Calculated properties

the gas-phase protolysis ScCp3 + HI → ScCp2I + CpH by r²SCAN-D4//ωB97X-D3(BJ) (remark: the same calculation in ωB97M-V missed its lab check on transition metals' reaction enthalpies) -> reaction enthalpy at 298 K -91.8 kJ/mol
gaseous LaCl3(OH2), name: aquatrichlorolanthanum by r²SCAN-D4//ωB97X-D3(BJ) (remark: not checked against measurements) -> vertical ionization energy 10.02 eV, adiabatic ionization energy 9.55 eV, vertical electron affinity 0.71 eV, adiabatic electron affinity 1.00 eV, anion vertical detachment energy 1.44 eV
aqueous [Pt(OH)6]²⁻, octahedral, singlet by ωB97M-V/SMD//B3LYP-D4 with no outer waters -> Wiberg bond order from Pt to hydroxide 0.45
amorphous ternary oxide containing indium and gallium in a mole ratio of 1 to 2, In atom (neighbours O at 2.11, 2.15, 2.21, 2.23, 2.24 and 2.26 Å; nearest metal Ga at 2.96 Å; 4.46 Å from the defect) at an O vacancy holding two H (charge +1; as H2; the missing O was bonded to 4 Ga; nearest metals Ga at 1.9 Å, Ga at 2.2 Å, Ga at 2.3 Å, Ga at 2.3 Å and Ga at 3.3 Å) by LAK on r²SCAN geometries (remark: not checked against measurements; a learned potential made the glass; the isotropic part lacks core polarization; this form is never the stable one in HSE06) -> isotropic ¹¹⁵In hyperfine coupling 29.3 MHz, principal ¹¹⁵In hyperfine value (smallest in size) 27.5 MHz, principal ¹¹⁵In hyperfine value (middle in size) 27.8 MHz, principal ¹¹⁵In hyperfine value (largest in size) 32.7 MHz
Hf$_{0.5}$Zr$_{0.5}$O$_{2}$ in the tetragonal P42/nmc structure with Ba replacing 3.12% of the cations, charge-balanced by vacancies on 1.56% of the O sites, coherent with the (111) plane of the polar phase at -1% biaxial strain, in its own most stable orientation, one SQS supercell (Zr$_{16}$Hf$_{15}$BaO$_{63}$) by r²SCAN+rVV10 (remark: not checked against measurements; the tetragonal cell is distorted, and is tetragonal only on average) -> shortest edge of the pseudocubic cell 5.102 Å, middle edge of the pseudocubic cell 5.121 Å, longest edge of the pseudocubic cell 5.150 Å
surface step RuCl4* + AlCl3* → AlCl4* + RuCl3* on the aluminum-terminated (100) face of RuAl by harmonic transition-state theory on RPBE//rev-vdW-DF2 (remark: close to its periodic image, so may depend on the cell's size) -> log10 of the forward rate constant in s⁻¹ (200 °C, per site at unit coverages) -1.3, log10 of the forward rate constant in s⁻¹ (300 °C, per site at unit coverages) 1.1, log10 of the forward rate constant in s⁻¹ (400 °C, per site at unit coverages) 2.8
GaN(10$\bar{1}$0) (clean surface), surface N atom (bonded to H and 3 Ga; level with the adsorbate-free surface's top heavy atom) beside reacted H2S (split into SH (on Ga) and H (on N)), θ = 1.01 nm⁻² by HSE06 ΔSCF on r²SCAN+rVV10 geometries (remark: its lab check passed, but had no case like this; other products may be lower) -> core-level N 1s binding energy (from the vacuum level of the adsorbate-free surface, calibrated to one measured line) 402.73 eV, core-level N 1s binding-energy shift (relative to the substrate's own line) 0.94 eV
PtI$_{2}$ on the Si-terminated PtSi(011) surface (axes b < a < c) by RPBE//rev-vdW-DF2 (remark: the same calculation in rev-vdW-DF2 missed its lab check) -> adsorption energy (negative if bound) -3.29 eV, formation energy (against Pt(s), HI(g) and H2(g)) -2.16 eV
Zr + Os system (two neutral atoms in free space), most stable electronic state found within the spin-unrestricted approach by scalar-relativistic r²SCAN -> expectation value of S² (1.4 Å apart) 0.13, expectation value of S² (1.5 Å apart) 0.09, expectation value of S² (1.6 Å apart) 0.00, expectation value of S² (1.8 Å apart) 0.00, expectation value of S² (2 Å apart) 0.00
tetragonal (P42/nmc) ZrO2 with Mg on 9.38% of the cation sites and compensating vacancies on 4.69% of the O sites, stress-free, one quasi-random Zr29Mg3O61 cell by DFT-LDA (remark: the same calculation in r2SCAN+rVV10 missed its lab check) -> mean static permittivity (at fixed strain) 33.1, lowest principal static permittivity (at fixed strain) 22.9, middle principal static permittivity (at fixed strain) 36.4, highest principal static permittivity (at fixed strain) 40.0
gaseous Hf(iPr)(OMe)3, name: isopropyltrimethoxohafnium by ωB97X-D3(BJ) -> Hirshfeld charge on the Hf atom 0.81 e, Hirshfeld charge on the isopropyl ligand -0.18 e, Hirshfeld charge on each methoxo ligand -0.21 e
gas-phase reaction AlH(CH3)Cl → AlCl + CH4 by ωB97M(2)//PBE0-D3(BJ) (remark: not checked against measurements) -> reaction enthalpy at 298 K 53.7 kJ/mol
aqueous conversion of [Cu(CN)2(H2O)2]⁻ (roughly seesaw, singlet, ligand bound by 2 C) to [Cu(CN)2]⁻ (linear, singlet, ligand bound by 2 C), balanced by liquid water; ligand, in any protonation state: cyanide by ωB97M-V/SMD//B3LYP-D4 with no outer waters (remark: not checked against measurements) -> standard Gibbs energy change at 25 °C -18.2 kJ/mol
SiI$_{4}$ on Ni-terminated δ-Ni$_{2}$Si(100), axes b < a < c by r²SCAN+rVV10//rev-vdW-DF2 (remark: the same calculation in rev-vdW-DF2 missed its lab check; some starts fell apart, so it may be short-lived) -> adsorption energy (negative if bound) -2.15 eV, formation energy (against HI(g), SiH4(g) and H2(g)) -4.91 eV
dimer-reconstructed Si(100)-(2×1) surface with each dimer atom capped by one H, etch step (*Si)2(*SiH)SiH + H(g) → (*Si)2SiH2 + *SiH (H• breaking the Si-Si dimer bond; doped with As; As in place of a subsurface Si, two bonds from the site), in-plane supercell area: 1.18 nm2 by rev-vdW-DF2//r²SCAN+rVV10 (remark: not checked against measurements) -> reaction energy (from the separated reactants to the product) -2.02 eV, reaction energy (from the separated reactants to the product, at the best site found) -2.11 eV
amorphous SiO2 with 4.1 OH per nm², reaction O-H* + Si(nPr)Cl3 → O-Si(nPr)Cl2* + HCl (Si(nPr)Cl3 = trichloro(propyl)silane), 1.45 nm² cell by r²SCAN+rVV10 (remark: one patch of a glass that a learned potential made; the slab has a lower form) -> Bader charge of the reacting O atom at the transition state -1.51 e, Bader charge of the reacting H atom at the transition state 0.64 e, Bader charge of the reacting Si atom at the transition state 2.95 e, Bader charge of the reacting Cl atom at the transition state -0.76 e